According to PBEsol, orthorhombic LuBeAlO4 [Pnma] has a formation enthalpy of -3.19 eV per atom. At the r2SCAN level, monoclinic Ba3PtZrS6 [Cc] shows a formation enthalpy of -1.92 eV per atom.